First-principles data

Within optB88-vdW//rev-vdW-DF2, the reaction Rh(acac)(cod)* → Rh(cyclo[CH2CH2CHCHCH2CHCHCH])(acac)* + H* on Rh(211) precovered with 5.6 CH3 per nm² (1.78 nm² cell, acac: acetylacetonate, cod: 1,5-cyclooctadiene) (remark: the same calculation in rev-vdW-DF2 missed its lab check on clean surfaces' barriers) is found to have an activation energy from the adsorbed reactant of 1.26 eV and a TS energy vs. gas-phase reactant of 0.15 eV. Within rev-vdW-DF2, the reaction Ir(acac)(CO)2* → Ir(CO)2* + acac* on Ir(211) precovered with 7.7 CO per nm² (1.82 nm² cell, acac: acetylacetonate) (remark: this method missed its lab check on clean surfaces' barriers; an adsorbed state may be short-lived; it may split as it lands) is found to have an activation energy from the adsorbed reactant of 0.25 eV. the elementary step SiHCl3* → SiHCl2* + Cl* on the Si-terminated (110) surface of Mo3Si at a preadsorbed Si coverage of 8.9 nm⁻² (slab area 1.35 × 10⁻¹⁴ cm² per cell) was studied in r2SCAN+rVV10//rev-vdW-DF2 (remark: the same calculation in rev-vdW-DF2 missed its lab check on clean surfaces' barriers), where its activation energy from the adsorbed reactant equals 0.77 eV, its reverse reaction barrier with respect to separately adsorbed products equals 1.82 eV and its TS energy vs. gas-phase reactant equals 0.30 eV. RuH2(PF3)4* dissociation to RuH2(PF3)3* and PF3* on the Al-terminated RuAl(100) surface at a precoverage of 13.6 H nm⁻² (slab area 1.61 × 10⁻¹⁴ cm² per cell) was studied in rev-vdW-DF2 (remark: this method missed its lab check on clean surfaces' barriers; an adsorbed state may be short-lived; it may split as it lands; only an estimate, as no saddle converged), where its activation energy from the adsorbed reactant equals 0.53 eV. Within RPBE//rev-vdW-DF2, the reaction NiCl2* → NiCl* + Cl* on Ni/Si-terminated NiSi(111) precovered with 2.6 Si per nm² (1.16 nm² cell) (remark: it may split as it lands) is found to have an activation energy from the adsorbed reactant of 0.25 eV. the reaction SiH4* → SiH3* + H* on Si-terminated tetragonal WSi2(112) precovered with 4.0 N(CH3)2 per nm² (1.24 nm² cell) was studied in r2SCAN+rVV10//rev-vdW-DF2 (remark: the same calculation in rev-vdW-DF2 missed its lab check on clean surfaces' barriers), where its activation energy from the adsorbed reactant equals 0.68 eV, its reverse reaction barrier with respect to separately adsorbed products equals 1.44 eV and its TS energy vs. gas-phase reactant equals 0.43 eV. the elementary step CHCHCHCHC(ad) → CHCHCHC(ad) + CH(ad) on HfSi(210) terminated by Si atoms (axis order b < c < a) was studied in RPBE//rev-vdW-DF2 (remark: the barrier may be too low, as DFT didn't follow the whole path), where its activation energy from the adsorbed reactant equals 1.18 eV. Within optB88-vdW//rev-vdW-DF2, Ta(CH3O)4(NH)* → Ta(CH3O)4* + NH* on TaN(10-11) (ε phase, N-term.) (remark: the same calculation in rev-vdW-DF2 missed its lab check) is found to have an activation energy from the adsorbed reactant of 0.28 eV. Within RPBE//rev-vdW-DF2, the elementary step Ta(CH3)3Cl2* → Ta(CH2)(CH3)2Cl2* + H* on the Al-terminated (110) surface of Al3Ta at a preadsorbed Al coverage of 17.2 nm⁻² (slab area 1.4 × 10⁻¹⁴ cm² per cell) (remark: the barrier may be too high, as the path starts above the reactants' lowest state; a lower path, on which other bonds change too, may exist; the reactant is unbound in this method, so this means little) is found to have an activation energy from the adsorbed reactant of 1.99 eV. Within r2SCAN+rVV10//rev-vdW-DF2, the reaction MoHCp(CO)3* → MoHCp(CO)2* + CO* on Mo(110) precovered with 1.7 (Cp) per nm² (slab area 1.75 × 10⁻¹⁴ cm² per cell) (remark: the same calculation in rev-vdW-DF2 missed its lab check on clean surfaces' barriers; an adsorbed state may be short-lived; it may split as it lands; an earlier saddle may be higher) is found to have an activation energy from the adsorbed reactant of 0.04 eV. the reaction AlCpCl* → AlCl* + (Cp)* on Al-terminated Ni2Al3(10-11) was studied in rev-vdW-DF2 (remark: this method missed its lab check; the saddle has no imaginary mode on a rigid slab), where its activation energy from the adsorbed reactant equals 0.50 eV. the reaction Hf(N(CH3)2)2CpN* → Hf(N(CH3)2)2(Cp)* + N* on Hf/N-terminated HfN(100) was studied in optB88-vdW//rev-vdW-DF2 (remark: the same calculation in rev-vdW-DF2 missed its lab check; only an estimate, as no saddle converged), where its activation energy from the adsorbed reactant equals 2.27 eV. SiH2I2* scission to SiHI2* + H* on Si-terminated PtSi (011) (axis convention b < a < c) precovered by 15.8 Si nm⁻² (slab area 1.58 × 10⁻¹⁴ cm² per cell) was studied in r2SCAN+rVV10//rev-vdW-DF2 (remark: the same calculation in rev-vdW-DF2 missed its lab check on clean surfaces' barriers; the search may have missed a lower arrangement of the layer), where its activation energy from the adsorbed reactant equals 0.52 eV and its TS energy vs. gas-phase reactant equals -0.11 eV. the reaction Al(C2H5)2(hfac)* → Al(C2H5)(hfac)* + C2H5* on Al/Cu-terminated η2-CuAl(001) (axes b < c < a) (hfac: hexafluoroacetylacetonate) was studied in r2SCAN+rVV10//rev-vdW-DF2 (remark: the same calculation in rev-vdW-DF2 missed its lab check), where its activation energy from the adsorbed reactant equals 0.44 eV and its TS energy vs. gas-phase reactant equals -2.68 eV. N2H4* → 2 NH2* on Cp-precovered Ru(10-15) (1.8 Cp/nm²) (slab area 1.69 × 10⁻¹⁴ cm² per cell) was studied in r2SCAN+rVV10//rev-vdW-DF2 (remark: the same calculation in rev-vdW-DF2 missed its lab check on clean surfaces' barriers), where its activation energy from the adsorbed reactant equals 0.32 eV and its reverse reaction barrier with respect to separately adsorbed products equals 2.83 eV. Within r2SCAN+rVV10//rev-vdW-DF2, SiI(a) → I(a) + Si(a) on the Mo5Si3(110) surface terminated by Si (remark: the same calculation in rev-vdW-DF2 missed its lab check; an earlier saddle may be higher) is found to have an activation energy from the adsorbed reactant of 0.17 eV. CH2CHCH2(ads) → CH2CHCH(ads) + H(ads) on Al-terminated NiAl(100) was studied in RPBE//rev-vdW-DF2, where its activation energy from the adsorbed reactant equals 1.29 eV. Ti(CH3)Cl2* → Ti(CH3)Cl* + Cl* on C49 TiSi2(021) (Si-terminated, a < c < b setting) was studied in RPBE//rev-vdW-DF2 (remark: the surface itself rearranges; the saddle has no imaginary mode on a rigid slab; the barrier may be far too high, as the path may not begin at the reactant's lowest pose; the saddle is mainly another motion than the bond's breaking), where its activation energy from the adsorbed reactant equals 0.49 eV. cleavage of RuCl2* into RuCl* and Cl* on CsCl-structured RuSi(110) with Ru/Si termination and 14.4 preadsorbed Si per nm² (slab area 0.97 × 10⁻¹⁴ cm² per cell) was studied in RPBE//rev-vdW-DF2 (remark: the surface itself rearranges; an adsorbed state may be short-lived; the saddle has no imaginary mode on a rigid slab; a lower path, on which other bonds change too, may exist), where its activation energy from the adsorbed reactant equals 0.56 eV. H loss from SiHCl3* to give SiCl3* and H* on the Si-terminated (10-12) facet of TaSi2 already carrying 6.5 I adatoms per nm² (slab area 1.53 × 10⁻¹⁴ cm² per cell) was studied in RPBE//rev-vdW-DF2 (remark: the surface itself rearranges; an adsorbed state may be short-lived; the barrier may be too high, as the path starts above the reactants' lowest state; the layer rearranges into a higher form than its reference, and a lower one may exist; the search may have missed a lower arrangement of the layer; the reactant is unbound in this method, so this means little), where its activation energy from the adsorbed reactant equals 4.24 eV. the surface reaction SiHN(CH2CH(CH3)(O))(CH3)2(ads) → dmap(ads) + SiH(ads) on Ni(111) (dmap: 1-dimethylamino-2-propoxide) was studied in optB88-vdW//rev-vdW-DF2 (remark: the same calculation in rev-vdW-DF2 missed its lab check), where its activation energy from the adsorbed reactant equals 0.24 eV. the reaction Mo(N(CH3)2)2N* → Mo(N(CH3)2)2* + N* on Mo/N-terminated β-Mo2N(001) was studied in optB88-vdW//rev-vdW-DF2 (remark: the same calculation in rev-vdW-DF2 missed its lab check), where its activation energy from the adsorbed reactant equals 1.43 eV. Within RPBE//rev-vdW-DF2, the decomposition of SiBr2Cl* into SiBrCl* and Br* over the Mo/Si-terminated (110) facet of MoSi2 in its tetragonal phase is found to have an activation energy from the adsorbed reactant of 0.08 eV. Within optB88-vdW//rev-vdW-DF2, CNH2* → CNH* + H* on the Al-terminated D0₂₃ ZrAl3(110) surface (remark: the same calculation in rev-vdW-DF2 missed its lab check) is found to have an activation energy from the adsorbed reactant of 1.13 eV.